Simulation summary

- Li2B4O7 (space group I41cd): HSE06+D3 B0 44 GPa
- FeAl (space group Pm-3m): vdW-DF3-opt2 B0 185 GPa [experimental value: bulk modulus 150 GPa (B2)]
- calcite CaCO3: HSE06+D3 B0 85 GPa [experimental value: bulk modulus 70 GPa (calcite)]
- CuSe3Br (space group Pmna): revTPSS B0 16 GPa